DFT results

Calculations on NiTl2PbO6 in C2 with hybrid DFT (HSE06) yield a density of states within about 0.4 eV of the Fermi level of 0.127 states/eV per atom.

Calculations on a sheet of Hf2Ta2S3Se5 in Pm (1 layer) with r²SCAN+D3(BJ) yield a mean distance to the nearest neighbour of 2.552 Å, a height between the outermost atoms of 3.377 Å, a lattice constant a of 3.567 Å and a lattice constant b of 12.37 Å.

Calculations on the (100) face of TaMo6 in I4/mmm (4.7 Å thick film) with DFT (r2SCAN) yield a mean distance to the nearest neighbour of 2.544 Å, a distance between the film's outermost nuclei of 3.047 Å and a shortest distance between two atoms of 2.258 Å.

With DFT (r2SCAN), we obtain for a Mn_V center in Mg2VO4 in Fd-3m (1-in-4 replacement) a density of states within about 0.4 eV of the Fermi level of 0.233 states/eV per atom, a spin polarisation near the Fermi level of 96.69 %, a net spin moment of the cell of 6 μB and a largest spin moment on one atom of 3.780 μB.

With optB88-vdW, we obtain for the (110) surface of SnGeO4 in I41md (9.2 Å film) a surface energy of 1.13 J/m².

Calculations on η2-AlCu in C2/m with mBEEF yield a density of states within about 0.4 eV of the Fermi level of 0.202 states/eV per atom.

With hybrid DFT (HSE06), we obtain for ordered Zn0.5Hg0.5Te0.125S0.125Se0.75 in Pm a mean electron mass of 0.06 electron masses.

Calculations on the (010) face of Ba4Bi2S in C2/m (9.6 Å thick film) with DFT (r2SCAN) yield a surface energy of 0.59 J/m².

With DFT (LDA), we obtain for a neutral As_i center in Ga4N2PAs in Cm (32 atoms per supercell) a density of states within about 0.4 eV of the Fermi level of 0.171 states/eV per atom.

With SevenNet-l3i5 (machine-learned potential), we obtain for a neutral Nb_i center in Nb5Ga2Sb in I4/mcm (32-atom supercell, referenced to the pure elements) (remark: doubtful) a defect formation energy of 4.34 eV.

With DFT-PBEsol, we obtain for the (101) face of ordered Mg1.5Zn0.5Au in P4/mmm (9.4 Å thick film) a work function of 3.99 eV.

With DFT-PBEsol, we obtain for the (100) face of SrRuNiSi2 in I-4m2 (6.0 Å thick film) a surface energy of 1.65 J/m².

Calculations on a neutral S_Te center in HgZn2S2Te in P3m1 (24 atoms per supercell) with DFT (r2SCAN) yield a mean outward shift of the defect site's first shell of neighbours of -0.203 Å and a largest shift of a host atom of 0.210 Å.

Calculations on Ta8Rh2GaSn in P422 with hybrid DFT (HSE06) yield a calculated band gap of 0.00 eV.

Calculations on the (010) face of Y6C2NTe3 in C2/m (16.9 Å thick film) with DFT (r2SCAN) yield a density of states within about 0.2 eV of the Fermi level of 0.356 states/eV per atom.

Calculations on SrMg2H6 in P-31m with DFT-PBEsol yield a mean electron mass of 0.50 electron masses.